DFT results

- reaction Ru(tmm)(CO)3* → Ru(CO)3* + tmm* on Al-terminated RuAl(100) precovered with 14.9 Al per nm², 1.61 nm² cell, tmm: trimethylenemethane: r2SCAN+rVV10//rev-vdW-DF2 (remark: the same calculation in rev-vdW-DF2 missed its lab check on clean surfaces' barriers; the barrier may be far too high, as the path may not begin at the reactant's lowest pose; the surface itself rearranges; the layer is metastable; the path may rise further; only an estimate, as no saddle converged) E_TS relative to the gas-phase reactant -1.56 eV
- bond scission in TaF5* yielding TaF4* + F* on Al-terminated Al3Ta(110) after adsorption of an additional 17.2 Al atoms nm⁻², 1.4 nm² cell: RPBE//rev-vdW-DF2 E_TS relative to the gas-phase reactant 0.56 eV, ΔE_TS relative to the clean surface (gas-phase reference for both) 1.37 eV
- surface reaction CH3CH2I_ads → CH2CH2I_ads + H_ads on Ru(0001) with 9.8 × 10¹⁴ cm⁻² of preadsorbed CO, 1.02 nm² cell: optB88-vdW//rev-vdW-DF2 (remark: the same calculation in rev-vdW-DF2 missed its lab check on clean surfaces' barriers; any barrier to entering the layer is left out; only an estimate, as no saddle converged; further bonds break past the saddle) E_TS relative to the gas-phase reactant -0.08 eV
- cleavage of N2H4* into NH2NH* and H* on the (111) face of iridium predosed with 2.5 Me-amd per square nanometre, 1.61 nm² cell, Me-amd: N,N'-dimethylacetamidinate: RPBE//rev-vdW-DF2 (remark: any barrier to entering the layer is left out) E_TS relative to the gas-phase reactant 0.51 eV
- the reaction SiH3N(CH3)2* → SiH2N(CH3)2* + H* on Ni/Si-terminated NiSi(111) precovered with 7.8 Ni per nm², 1.16 nm² cell: rev-vdW-DF2 (remark: this method missed its lab check on clean surfaces' barriers) E_TS relative to the gas-phase reactant -2.33 eV
- the reaction RhCl(CO)2* → RhCl(CO)* + CO* on Al/Rh-terminated RhAl(110) precovered with 5.9 CH3 per nm², 1.01 nm² cell: rev-vdW-DF2 (remark: this method missed its lab check on clean surfaces' barriers; any barrier to entering the layer is left out) E_TS relative to the gas-phase reactant -2.32 eV
- the reaction Rh(MeCp)(chd)* → Rh(chd)* + (MeCp)* on Rh(111) precovered with 10.2 H per nm², 1.57 nm² cell, chd: 1,3-cyclohexadiene: optB88-vdW//rev-vdW-DF2 (remark: the same calculation in rev-vdW-DF2 missed its lab check on clean surfaces' barriers; the path may rise further; any barrier to entering the layer is left out; only an estimate, as no saddle converged) E_TS relative to the gas-phase reactant -0.74 eV
- reaction SiH3CH3* → CH3* + SiH3* on Si-terminated Mo3Si(110) precovered with 7.4 CH3 per nm², 1.35 nm² cell: r2SCAN+rVV10//rev-vdW-DF2 (remark: the same calculation in rev-vdW-DF2 missed its lab check on clean surfaces' barriers; the layer has a lower arrangement that the search missed; the layer rearranges into a higher form than its reference, and a lower one may exist) E_TS relative to the gas-phase reactant 0.44 eV, ΔE_TS relative to the clean surface (gas-phase reference for both) 1.10 eV
- the reaction Mo((CH3)3CN)2Cl2* → Mo(CH3C(CH2)(CH3)N)((CH3)3CN)Cl2* + H* on Mo(110) precovered with 11.4 O per nm², 1.75 nm² cell: r2SCAN+rVV10//rev-vdW-DF2 (remark: the same calculation in rev-vdW-DF2 missed its lab check on clean surfaces' barriers; the layer has a lower arrangement that the search missed; the barrier may be too high, as the path starts above the reactants' lowest state; the layer rearranges into a higher form than its reference, and a lower one may exist) E_TS relative to the gas-phase reactant -0.95 eV, ΔE_TS relative to the clean surface (gas-phase reference for both) 4.44 eV
- SiH3N(CH3)2* → N(CH3)2* + SiH3* on Ta-precovered, Si-terminated TaSi2(10-12) (17.7 Ta/nm²), 1.53 nm² cell: RPBE//rev-vdW-DF2 (remark: the layer has a lower arrangement that the search missed; further bonds break past the saddle) E_TS relative to the gas-phase reactant -2.45 eV
- Co(CH2CHCH2)(CO)3* dissociation to Co(CH2CHCH)(CO)3* and H* on the Co/Si-terminated CoSi(100) surface at a preadsorbed N(CH3)2 coverage of 2.6 nm⁻², 1.56 nm² cell: optB88-vdW//rev-vdW-DF2 (remark: the same calculation in rev-vdW-DF2 missed its lab check on clean surfaces' barriers) E_TS relative to the gas-phase reactant -1.22 eV, ΔE_TS relative to the clean surface (gas-phase reference for both) 0.18 eV
- reaction Cu(hfac)(cod)* → Cu(CF3C(O)CC(CF3)O)(cod)* + H* on Al-terminated θ-CuAl2(001) precovered with 3.8 C2H5 per nm², 1.83 nm² cell, cod: 1,5-cyclooctadiene, hfac: hexafluoroacetylacetonate: r2SCAN+rVV10//rev-vdW-DF2 (remark: the same calculation in rev-vdW-DF2 missed its lab check on clean surfaces' barriers; the surface itself rearranges; the layer rearranges into a higher form than its reference, and a lower one may exist) E_TS relative to the gas-phase reactant -0.58 eV
- reaction Al(N(CH3)2)2(Cp)* → Al(N(CH3)2)(Cp)* + N(CH3)2* on Al-terminated NiAl(100): optB88-vdW//rev-vdW-DF2 (remark: the same calculation in rev-vdW-DF2 missed its lab check) E_TS relative to the gas-phase reactant -3.54 eV
- the reaction Al(C2H5)3* → Al(C2H5)2* + C2H5* on Al-terminated Al3Ti(110) precovered with 2.9 N(CH3)2 per nm², 1.4 nm² cell: rev-vdW-DF2 (remark: this method missed its lab check on clean surfaces' barriers; any barrier to entering the layer is left out) E_TS relative to the gas-phase reactant -0.39 eV
- the reaction Si3H8* → SiH3SiH2SiH2* + H* on Si-terminated IrSi(011) (axes b < a < c) precovered with 2.5 CH2CHCH2 per nm², 1.57 nm² cell: r2SCAN+rVV10//rev-vdW-DF2 (remark: the same calculation in rev-vdW-DF2 missed its lab check on clean surfaces' barriers; the saddle has no imaginary mode on a rigid slab; the layer rearranges into a higher form than its reference, and a lower one may exist; any barrier to entering the layer is left out; the saddle is mainly another motion than the bond's breaking) E_TS relative to the gas-phase reactant 0.21 eV
- reaction Si2H6* → 2 SiH3* on Ru/Si-terminated CsCl-type RuSi(110) precovered with 7.2 Cl per nm², 0.97 nm² cell: RPBE//rev-vdW-DF2 (remark: the surface itself rearranges; the layer rearranges into a higher form than its reference, and a lower one may exist; any barrier to entering the layer is left out) E_TS relative to the gas-phase reactant 0.54 eV
- the reaction TiCpCl3* → Ti(cyclo[CCHCHCHCH])Cl3* + H* on Al-terminated γ-TiAl(110) precovered with 7.3 Cl per nm², 1.37 nm² cell: rev-vdW-DF2 (remark: this method missed its lab check on clean surfaces' barriers; the surface itself rearranges; counts from the reactant's rearranged layer; the top may be too high, as its layer is in a higher form than the reactant's; the search may have missed a lower arrangement of the layer; may include a further rebuilding of the surface; the layer is metastable; any barrier to entering the layer is left out) E_TS relative to the gas-phase reactant 0.21 eV
- reaction CH4* → CH3* + H* on Si-terminated tetragonal MoSi2(112) precovered with 6.5 CH3 per nm², 1.24 nm² cell: r2SCAN+rVV10//rev-vdW-DF2 (remark: the same calculation in rev-vdW-DF2 missed its lab check on clean surfaces' barriers; the layer has a lower arrangement that the search missed; the surface itself rearranges; may include a further rebuilding of the surface) E_TS relative to the gas-phase reactant 1.98 eV, ΔE_TS relative to the clean surface (gas-phase reference for both) 0.71 eV